Computed values

## COOH(ads) → CO(ads) + OH(ads) on Al3Ti(110) with Al termination
harmonic transition-state theory on optB88-vdW//rev-vdW-DF2 results
remark: the same calculation in rev-vdW-DF2 missed its lab check on barriers
log10 k_fwd (s⁻¹) at 200 °C: 10.1
log10 k_fwd (s⁻¹) at 300 °C: 10.6
log10 k_fwd (s⁻¹) at 400 °C: 10.9
log10 of the backward rate constant in site⁻¹ s⁻¹ at 300 °C and unit coverages: -1.6

## reaction MoO2Br2* + B* → MoO2Br* + BBr* on the Mo(321) surface
harmonic transition-state theory on r2SCAN+rVV10//rev-vdW-DF2 results
remark: the same calculation in rev-vdW-DF2 missed its lab check on barriers; the saddle has no imaginary mode on a rigid slab; close to its periodic image, so may depend on the cell's size; the barrier may be too low, as DFT didn't follow the whole path
log10 of the forward rate constant in site⁻¹ s⁻¹ at 200 °C and unit coverages: -4.8
log10 of the forward rate constant in site⁻¹ s⁻¹ at 300 °C and unit coverages: -1.8
log10 of the forward rate constant in site⁻¹ s⁻¹ at 400 °C and unit coverages: 0.3
log10 of the backward rate constant in site⁻¹ s⁻¹ at 300 °C and unit coverages: 2.8

## reaction CH2C(C)C(C)CHO* + O* → CH2C(C)C(C)CO* + OH* on the Ru(0001) surface
harmonic transition-state theory on rev-vdW-DF2 results
remark: this method missed its lab check on barriers
log10 of the forward rate constant in site⁻¹ s⁻¹ at 200 °C and unit coverages: -4.0
log10 of the forward rate constant in site⁻¹ s⁻¹ at 300 °C and unit coverages: -1.0
log10 of the forward rate constant in site⁻¹ s⁻¹ at 400 °C and unit coverages: 1.2
log10 of the backward rate constant in site⁻¹ s⁻¹ at 300 °C and unit coverages: 5.4

## (CH3)2NNH2* → N(CH3)2* + NH2* on Ir(111) precovered with 9.7 F atoms/nm², slab cell with a surface area of 1.03 nm²
harmonic transition-state theory on RPBE//rev-vdW-DF2 results
remark: the barrier may be too low, as DFT didn't follow the whole path
log10 k_fwd (s⁻¹) at 200 °C: 4.9
log10 k_fwd (s⁻¹) at 300 °C: 6.5
log10 k_fwd (s⁻¹) at 400 °C: 7.5
log10 of the backward rate constant in site⁻¹ s⁻¹ at 300 °C and unit coverages: 3.9

## CHCCHCO* → CHCCHC* + O* on Rh(111)
harmonic transition-state theory on optB88-vdW//rev-vdW-DF2 results
remark: the same calculation in rev-vdW-DF2 missed its lab check on barriers
log10 k_fwd (s⁻¹) at 200 °C: -5.0
log10 k_fwd (s⁻¹) at 300 °C: -1.9
log10 k_fwd (s⁻¹) at 400 °C: 0.3
log10 of the backward rate constant in site⁻¹ s⁻¹ at 300 °C and unit coverages: -0.3
log10 of the probability of reaction per surface impingement from the gas at 300 °C: 0.0

## dissociation step *Rh(CH3)(CO)2 → *Rh(CO)2 + *CH3 on the (110) facet of RhAl terminated by both Al and Rh
harmonic transition-state theory on optB88-vdW//rev-vdW-DF2 results
remark: the same calculation in rev-vdW-DF2 missed its lab check on barriers
log10 k_fwd (s⁻¹) at 200 °C: 7.2
log10 k_fwd (s⁻¹) at 300 °C: 8.1
log10 k_fwd (s⁻¹) at 400 °C: 8.7
log10 of the backward rate constant in site⁻¹ s⁻¹ at 300 °C and unit coverages: 5.5

## Hf(NH2)I2* → Hf(HI)(NH)I* on Hf/N-terminated HfN(100)
harmonic transition-state theory on optB88-vdW//rev-vdW-DF2 results
remark: the same calculation in rev-vdW-DF2 missed its lab check on barriers; the program warned about an electronic state
log10 k_fwd (s⁻¹) at 200 °C: -9.0
log10 k_fwd (s⁻¹) at 300 °C: -5.0
log10 k_fwd (s⁻¹) at 400 °C: -2.2
log10 of the reverse rate coefficient in s⁻¹ at 300 °C: 11.3

## CF3C(O)CC(CF3)O* → CF2C(O)CC(CF3)O* + F* on Cu(111)
harmonic transition-state theory on optB88-vdW//rev-vdW-DF2 results
remark: the same calculation in rev-vdW-DF2 missed its lab check on barriers
log10 k_fwd (s⁻¹) at 200 °C: 3.9
log10 k_fwd (s⁻¹) at 300 °C: 5.5
log10 k_fwd (s⁻¹) at 400 °C: 6.7
log10 of the backward rate constant in site⁻¹ s⁻¹ at 300 °C and unit coverages: 9.6

## splitting of chemisorbed SiClI2 into adsorbed SiClI and an iodine adatom on Si-terminated NbSi2(10-12)
harmonic transition-state theory on RPBE//rev-vdW-DF2 results
log10 k_fwd (s⁻¹) at 200 °C: 11.5
log10 k_fwd (s⁻¹) at 300 °C: 11.7
log10 k_fwd (s⁻¹) at 400 °C: 11.8
log10 of the backward rate constant in site⁻¹ s⁻¹ at 300 °C and unit coverages: 7.6

## the reaction CHCHCHCHCHC* → CHCHCCHCHC* + H* on Co(0001)
harmonic transition-state theory on r2SCAN+rVV10//rev-vdW-DF2 results
remark: the same calculation in rev-vdW-DF2 missed its lab check on barriers; its magnetic state may differ from rev-vdW-DF2's
log10 k_fwd (s⁻¹) at 200 °C: 7.1
log10 k_fwd (s⁻¹) at 300 °C: 8.2
log10 k_fwd (s⁻¹) at 400 °C: 9.1
log10 of the backward rate constant in site⁻¹ s⁻¹ at 300 °C and unit coverages: 7.2

## reaction Ti(Cp)* + H* → Ti* + CpH* on N/Ti-terminated TiN(100)
harmonic transition-state theory on optB88-vdW//rev-vdW-DF2 results
remark: the same calculation in rev-vdW-DF2 missed its lab check on barriers; a lower minimum lies just before the saddle
log10 of the forward rate constant in site⁻¹ s⁻¹ at 200 °C and unit coverages: -10.1
log10 of the forward rate constant in site⁻¹ s⁻¹ at 300 °C and unit coverages: -6.1
log10 of the forward rate constant in site⁻¹ s⁻¹ at 400 °C and unit coverages: -3.3

## dissociation step SiFN(CH3)2(a) → N(CH3)2(a) + SiF(a) on the Si-terminated C49-TiSi2(021) slab (bulk cell with a < c < b)
harmonic transition-state theory on r2SCAN+rVV10//rev-vdW-DF2 results
remark: the same calculation in rev-vdW-DF2 missed its lab check on barriers
log10 k_fwd (s⁻¹) at 200 °C: 10.6
log10 k_fwd (s⁻¹) at 300 °C: 11.1
log10 k_fwd (s⁻¹) at 400 °C: 11.5
log10 of the backward rate constant in site⁻¹ s⁻¹ at 300 °C and unit coverages: 7.3

## the reaction AlH(CH3)2F* → AlH(CH3)F* + CH3* on Al/Ir-terminated IrAl(110)
harmonic transition-state theory on r2SCAN+rVV10//rev-vdW-DF2 results
remark: the same calculation in rev-vdW-DF2 missed its lab check on barriers; a bond is so stretched that an adsorbate may be little more than its pieces
log10 k_fwd (s⁻¹) at 200 °C: 11.8
log10 k_fwd (s⁻¹) at 300 °C: 12.1
log10 k_fwd (s⁻¹) at 400 °C: 12.3
log10 of the backward rate constant in site⁻¹ s⁻¹ at 300 °C and unit coverages: 8.3

## reaction Al(N(CH3)2)(Cp)* → Al(Cp)* + N(CH3)2* on Al-terminated Al3Ta(110)
harmonic transition-state theory on r2SCAN+rVV10//rev-vdW-DF2 results
remark: the same calculation in rev-vdW-DF2 missed its lab check on barriers
log10 k_fwd (s⁻¹) at 200 °C: 1.2
log10 k_fwd (s⁻¹) at 300 °C: 3.3
log10 k_fwd (s⁻¹) at 400 °C: 4.8
log10 of the backward rate constant in site⁻¹ s⁻¹ at 300 °C and unit coverages: 7.6

## the reaction CH3CH(CH3)NCHCNCH(CH3)CH3* → CH3CH(CH3)NCHCNC(CH3)CH3* + H* on Si-terminated NiSi2(111)
harmonic transition-state theory on rev-vdW-DF2 results
remark: this method missed its lab check on barriers
log10 k_fwd (s⁻¹) at 200 °C: 7.3
log10 k_fwd (s⁻¹) at 300 °C: 8.3
log10 k_fwd (s⁻¹) at 400 °C: 9.0
log10 of the backward rate constant in site⁻¹ s⁻¹ at 300 °C and unit coverages: 10.6

## the reaction CCCCC* → CCCC* + C* on Si-terminated MnP-type RhSi(011) (axes b < a < c)
harmonic transition-state theory on RPBE//rev-vdW-DF2 results
log10 k_fwd (s⁻¹) at 200 °C: -5.1
log10 k_fwd (s⁻¹) at 300 °C: -1.8
log10 k_fwd (s⁻¹) at 400 °C: 0.5
log10 of the backward rate constant in site⁻¹ s⁻¹ at 300 °C and unit coverages: 3.8

## Al(C2H5)3Cl(ads) → Al(C2H5)3(ads) + Cl(ads) on Al-terminated θ-phase CuAl2(001)
harmonic transition-state theory on r2SCAN+rVV10//rev-vdW-DF2 results
remark: the same calculation in rev-vdW-DF2 missed its lab check on barriers; the saddle is mainly another motion than the bond's breaking
log10 k_fwd (s⁻¹) at 200 °C: 8.5
log10 k_fwd (s⁻¹) at 300 °C: 9.2
log10 k_fwd (s⁻¹) at 400 °C: 9.7
log10 of the backward rate constant in site⁻¹ s⁻¹ at 300 °C and unit coverages: 8.3

## CH4* → CH3* + H* on Al/Co-terminated CoAl(110)
harmonic transition-state theory on rev-vdW-DF2 results
remark: this method missed its lab check on barriers
log10 k_fwd (s⁻¹) at 200 °C: 5.6
log10 k_fwd (s⁻¹) at 300 °C: 6.4
log10 k_fwd (s⁻¹) at 400 °C: 7.0
log10 of the backward rate constant in site⁻¹ s⁻¹ at 300 °C and unit coverages: 4.1
log10 of the probability of reaction per surface impingement from the gas at 300 °C: -5.2

## reaction HCl* + O* → OH* + Cl* on Si-terminated tetragonal WSi2(112)
harmonic transition-state theory on r2SCAN+rVV10//rev-vdW-DF2 results
remark: the same calculation in rev-vdW-DF2 missed its lab check on barriers; the surface itself rearranges; a lower minimum lies just before the saddle
log10 of the forward rate constant in site⁻¹ s⁻¹ at 200 °C and unit coverages: 12.0
log10 of the forward rate constant in site⁻¹ s⁻¹ at 300 °C and unit coverages: 11.9
log10 of the forward rate constant in site⁻¹ s⁻¹ at 400 °C and unit coverages: 11.8

## *Al(CH3)3 + *ScI3 → *Al(CH3)3I + *ScI2 on the mixed Al/Sc-terminated Al3Sc(111) surface
harmonic transition-state theory on r2SCAN+rVV10//rev-vdW-DF2 results
remark: the same calculation in rev-vdW-DF2 missed its lab check on barriers; the saddle is only one stage's, and another may be higher; DFT didn't follow the whole path
log10 of the forward rate constant in site⁻¹ s⁻¹ at 200 °C and unit coverages: 2.4
log10 of the forward rate constant in site⁻¹ s⁻¹ at 300 °C and unit coverages: 4.5
log10 of the forward rate constant in site⁻¹ s⁻¹ at 400 °C and unit coverages: 5.9

## CHCHCHCHCHO* → CCHCHCHCHO* + H* on Ni(111)
harmonic transition-state theory on r2SCAN+rVV10//rev-vdW-DF2 results
remark: the same calculation in rev-vdW-DF2 missed its lab check on barriers
log10 k_fwd (s⁻¹) at 200 °C: 6.7
log10 k_fwd (s⁻¹) at 300 °C: 7.9
log10 k_fwd (s⁻¹) at 400 °C: 8.8
log10 of the backward rate constant in site⁻¹ s⁻¹ at 300 °C and unit coverages: 8.0

## reaction Ir(CH3C(O)CHC(CH2)O)(CO)2* → Ir(CO)2* + CH3C(O)CHC(CH2)O* on Si-terminated IrSi(011) (axes b < a < c)
harmonic transition-state theory on r2SCAN+rVV10//rev-vdW-DF2 results
remark: the same calculation in rev-vdW-DF2 missed its lab check on barriers; a bond is so stretched that an adsorbate may be little more than its pieces
log10 k_fwd (s⁻¹) at 200 °C: 6.1
log10 k_fwd (s⁻¹) at 300 °C: 7.2
log10 k_fwd (s⁻¹) at 400 °C: 8.0

## splitting of chemisorbed COOH into adsorbed CO2 and a hydrogen adatom on Al-terminated RuAl(100)
harmonic transition-state theory on RPBE//rev-vdW-DF2 results
log10 k_fwd (s⁻¹) at 200 °C: -3.1
log10 k_fwd (s⁻¹) at 300 °C: -0.4
log10 k_fwd (s⁻¹) at 400 °C: 1.5
log10 of the backward rate constant in site⁻¹ s⁻¹ at 300 °C and unit coverages: -5.0

## reaction 2 NH2* → NH3* + NH* on Mo/N-terminated β-Mo2N(001)
harmonic transition-state theory on RPBE//rev-vdW-DF2 results
remark: the barrier may be too low, as DFT didn't follow the whole path
log10 of the forward rate constant in site⁻¹ s⁻¹ at 200 °C and unit coverages: 7.3
log10 of the forward rate constant in site⁻¹ s⁻¹ at 300 °C and unit coverages: 8.3
log10 of the forward rate constant in site⁻¹ s⁻¹ at 400 °C and unit coverages: 9.0

## reaction Ti(N(CH3)2)2(Cp)* → Ti(N(CH3)2)2* + (Cp)* on Si-terminated TiSi(210) (axes b < c < a)
harmonic transition-state theory on r2SCAN+rVV10//rev-vdW-DF2 results
remark: the same calculation in rev-vdW-DF2 missed its lab check on barriers; the saddle has no imaginary mode on a rigid slab; the surface itself rearranges; DFT didn't follow the whole path
log10 k_fwd (s⁻¹) at 200 °C: 5.3
log10 k_fwd (s⁻¹) at 300 °C: 6.9
log10 k_fwd (s⁻¹) at 400 °C: 7.9
log10 of the backward rate constant in site⁻¹ s⁻¹ at 300 °C and unit coverages: 8.5

## dissociation of N(CH3)2* into CH3NCH2* and H* on N-terminated ε-TaN(10-11)
harmonic transition-state theory on RPBE//rev-vdW-DF2 results
log10 k_fwd (s⁻¹) at 200 °C: 2.4
log10 k_fwd (s⁻¹) at 300 °C: 4.2
log10 k_fwd (s⁻¹) at 400 °C: 5.4
log10 of the backward rate constant in site⁻¹ s⁻¹ at 300 °C and unit coverages: -2.8

## CH2CHC_ad → CHCHC_ad + H_ad on the (010) facet of ScSi terminated by both Sc and Si (axis lengths c < a < b)
harmonic transition-state theory on r2SCAN+rVV10//rev-vdW-DF2 results
remark: the same calculation in rev-vdW-DF2 missed its lab check on barriers
log10 k_fwd (s⁻¹) at 200 °C: 4.4
log10 k_fwd (s⁻¹) at 300 °C: 5.8
log10 k_fwd (s⁻¹) at 400 °C: 6.8
log10 of the backward rate constant in site⁻¹ s⁻¹ at 300 °C and unit coverages: 3.1

## the reaction SiH3Cl* → SiH3* + Cl* on Si-terminated hexagonal MoSi2(10-11)
harmonic transition-state theory on r2SCAN+rVV10//rev-vdW-DF2 results
remark: the same calculation in rev-vdW-DF2 missed its lab check on barriers; the saddle is mainly another motion than the bond's breaking; further bonds break past the saddle
log10 k_fwd (s⁻¹) at 200 °C: 9.6
log10 k_fwd (s⁻¹) at 300 °C: 9.9
log10 k_fwd (s⁻¹) at 400 °C: 10.2
log10 of the backward rate constant in site⁻¹ s⁻¹ at 300 °C and unit coverages: 0.4
log10 of the probability of reaction per surface impingement from the gas at 300 °C: -2.3

## the reaction PF2* → PF* + F* on Ni/Si-terminated NiSi(010) (axes b < a < c)
harmonic transition-state theory on rev-vdW-DF2 results
remark: this method missed its lab check on barriers
log10 k_fwd (s⁻¹) at 200 °C: 10.9
log10 k_fwd (s⁻¹) at 300 °C: 11.2
log10 k_fwd (s⁻¹) at 400 °C: 11.4
log10 of the backward rate constant in site⁻¹ s⁻¹ at 300 °C and unit coverages: -0.3

## the reaction Co(CH2CHCH2)* → Co(CH2CHCH)* + H* on Co/Si-terminated CoSi(100)
harmonic transition-state theory on r2SCAN+rVV10//rev-vdW-DF2 results
remark: the same calculation in rev-vdW-DF2 missed its lab check on barriers; the energy of spin polarization is rev-vdW-DF2's; the slab's lower magnetic state isn't used
log10 k_fwd (s⁻¹) at 200 °C: 6.0
log10 k_fwd (s⁻¹) at 300 °C: 7.2
log10 k_fwd (s⁻¹) at 400 °C: 8.0
log10 of the backward rate constant in site⁻¹ s⁻¹ at 300 °C and unit coverages: 11.4